Computed values

[rev-vdW-DF2] Si(111), with one H on each top Si atom, ordered monolayer of the alkyne C20H38 (Si-H* + R-C≡CH → Si-CH=CHR*, R = octadecyl), 3.91 molecules per nm², 2 per cell: N_gauche in the tails = 0 per cell, average number of molecule–surface bonds = 1 per molecule, avg. bond length, adsorbate C to substrate Si = 1.88 Å
[rev-vdW-DF2] bare W(110) surface, ordered monolayer of the phosphonic acid C12H27O3P (R-PO(OH)2 → RPO3* + H2, R = dodecyl), areal density 4.72 nm⁻², 1-molecule supercell: N_gauche in the tails = 0 per cell, average number of molecule–surface bonds = 3 per molecule, avg. bond length, adsorbate O to substrate W = 2.05 Å
[rev-vdW-DF2] bare anatase TiO2(101), ordered monolayer of the carboxylic acid C9H18O2 (R-COOH → RCOO* + H*, R = octyl, H* on a surface anion), 2.58 molecules per nm², 1 per cell: N_gauche in the tails = 0 per cell, average number of molecule–surface bonds = 2 per molecule, avg. bond length, adsorbate O to substrate Ti = 2.07 Å
[rev-vdW-DF2] bare (-111)-oriented monoclinic HfO2 surface, ordered monolayer of the sulfonic acid C12H26O3S (R-SO3H → RSO3* + H*, R = dodecyl, H* on a surface anion), areal density 2.29 nm⁻², 1-molecule supercell: N_gauche in the tails = 0 per cell, average number of molecule–surface bonds = 2 per molecule, avg. bond length, adsorbate O to substrate Hf = 2.21 Å
[rev-vdW-DF2] bare Rh(111) surface, ordered monolayer of the thiol C12H26S (R-SH → RS* + ½ H2, R = dodecyl), areal density 4.6 nm⁻², 2-molecule supercell: N_gauche in the tails = 0 per cell, average number of molecule–surface bonds = 2.5 per molecule, avg. bond length, adsorbate S to substrate Rh = 2.40 Å
[rev-vdW-DF2] bare (-111)-oriented monoclinic ZrO2 surface, ordered monolayer of the thiol C4H10S (R-SH → RS* + H*, R = butyl, H* on a surface anion), areal density 2.25 nm⁻², 1-molecule supercell: N_gauche in the tails = 0 per cell, average number of molecule–surface bonds = 2 per molecule, avg. bond length, adsorbate S to substrate Zr = 2.75 Å
[rev-vdW-DF2] bare Co(0001) surface, ordered monolayer of the carboxylic acid C5H10O2 (R-COOH → RCOO* + ½ H2, R = butyl), areal density 4.76 nm⁻², 1-molecule supercell: N_gauche in the tails = 0 per cell, average number of molecule–surface bonds = 2 per molecule, avg. bond length, adsorbate O to substrate Co = 1.98 Å
[rev-vdW-DF2] bare Cu(111) surface, ordered monolayer of the phosphonic acid C12H27O3P (R-PO(OH)2 → RPO3H* + ½ H2, R = dodecyl), areal density 5.21 nm⁻², 2-molecule supercell: N_gauche in the tails = 0 per cell, average number of molecule–surface bonds = 2.5 per molecule, avg. bond length, adsorbate O to substrate Cu = 2.08 Å
[rev-vdW-DF2] α-cristobalite SiO2(101) surface with 4.9 single silanol groups per nm², ordered monolayer of the aminosilane C8H21NSi (O-H* + R-SiMe2(NMe2) → O-SiMe2R* + HNMe2, R = butyl), areal density 2.45 nm⁻², 2-molecule supercell: N_gauche in the tails = 0 per cell, average number of molecule–surface bonds = 1 per molecule, avg. bond length, adsorbate Si to substrate O = 1.69 Å
[rev-vdW-DF2] bare α-Al2O3(0001), ordered monolayer of the phosphonic acid C11H25O4P (R-PO(OH)2 → RPO3H* + H*, R = 11-hydroxyundecyl, H* on a surface anion), 2.56 molecules per nm², 1 per cell (remark: protons moved, so the layer isn't quite the equation's product; includes a rearrangement of the surface): N_gauche in the tails = 0 per cell, average number of molecule–surface bonds = 3 per molecule, avg. bond length, adsorbate O to substrate Al = 1.82 Å
[rev-vdW-DF2] β-Si3N4(0001) (6.0 OH/nm², 6.0 NH/nm²), ordered monolayer of the aminosilane C8H21NSi (O-H* + R-SiMe2(NMe2) → O-SiMe2R* + HNMe2, R = butyl), areal density 2 nm⁻², 1-molecule supercell: N_gauche in the tails = 0 per cell, average number of molecule–surface bonds = 1 per molecule, Si(molecule)–O(surface) bond length = 1.68 Å
[rev-vdW-DF2] bare Ru(0001) surface, ordered monolayer of the carboxylic acid C13H26O2 (R-COOH → RCOO* + ½ H2, R = dodecyl), areal density 5.29 nm⁻², 1-molecule supercell: N_gauche in the tails = 0 per cell, average number of molecule–surface bonds = 2 per molecule, avg. bond length, adsorbate O to substrate Ru = 2.10 Å
[rev-vdW-DF2] bare Ag(111), ordered monolayer of the carboxylic acid C19H38O2 (R-COOH → RCOO* + ½ H2, R = octadecyl), 3.97 molecules per nm², 2 per cell: N_gauche in the tails = 0 per cell, average number of molecule–surface bonds = 2.5 per molecule, avg. bond length, adsorbate O to substrate Ag = 2.32 Å
[rev-vdW-DF2] bare Ni(111) surface, ordered monolayer of the thiol C4H10S (R-SH → RS* + ½ H2, R = butyl), areal density 5.5 nm⁻², 2-molecule supercell: N_gauche in the tails = 0 per cell, average number of molecule–surface bonds = 3 per molecule, avg. bond length, adsorbate S to substrate Ni = 2.30 Å
[rev-vdW-DF2] bare Cu2O(111), ordered monolayer of the amine C10H6F17N (R-NH2 → RNH2*, R = 1H,1H,2H,2H-perfluorodecyl), 3.23 molecules per nm², 1 per cell (remark: a non-stoichiometric surface may be more stable; includes a rearrangement of the surface): N_gauche in the tails = 0 per cell, average number of molecule–surface bonds = 1 per molecule, N(molecule)–Cu(surface) bond length = 1.95 Å
[rev-vdW-DF2] bare TiN(100), ordered monolayer of the alkyne C10H18 (R-C≡CH → RCC* + ½ H2, R = octyl), 4.48 molecules per nm², 2 per cell: N_gauche in the tails = 0 per cell, average number of molecule–surface bonds = 1 per molecule, avg. bond length, adsorbate C to substrate Ti = 2.07 Å
[rev-vdW-DF2] bare Mo(110) surface, ordered monolayer of the thiol C12H26S (R-SH → RS* + ½ H2, R = dodecyl), areal density 4.09 nm⁻², 2-molecule supercell: N_gauche in the tails = 0 per cell, average number of molecule–surface bonds = 3.5 per molecule, avg. bond length, adsorbate S to substrate Mo = 2.52 Å
[rev-vdW-DF2] bare (001)-oriented monoclinic WO3 surface, ordered monolayer of the carboxylic acid C19H38O2 (R-COOH → RCOO* + H*, R = octadecyl, H* on a surface anion), areal density 1.84 nm⁻², 1-molecule supercell (remark: protons moved, so the layer isn't quite the equation's product): N_gauche in the tails = 0 per cell, average number of molecule–surface bonds = 1 per molecule, O(molecule)–W(surface) bond length = 2.18 Å
[rev-vdW-DF2] pristine (10-10) face of AlN, ordered monolayer of the thiol C8H18S (R-SH → RS* + H*, R = octyl, H* on a surface anion), areal density 2.59 nm⁻², 2-molecule supercell: N_gauche in the tails = 0 per cell, average number of molecule–surface bonds = 2 per molecule, avg. bond length, adsorbate S to substrate Al = 2.49 Å
[rev-vdW-DF2] hydrogen-terminated germanium (100) 2×1 surface with one hydrogen atom on every dimer atom, ordered monolayer of the alkyne C10H18 (Ge-H* + R-C≡CH → Ge-CH=CHR*, R = octyl), areal density 3.13 nm⁻², 1-molecule supercell: N_gauche in the tails = 0 per cell, average number of molecule–surface bonds = 1 per molecule, C(molecule)–Ge(surface) bond length = 1.96 Å
[rev-vdW-DF2] bare Au(111) surface, ordered monolayer of the thiol C11H24S (R-SH → RS* + ½ H2, R = undecyl), areal density 4.58 nm⁻², 1-molecule supercell (remark: without the metal adatoms that real thiolates bind; without the herringbone reconstruction): N_gauche in the tails = 0 per cell, average number of molecule–surface bonds = 2 per molecule, avg. bond length, adsorbate S to substrate Au = 2.49 Å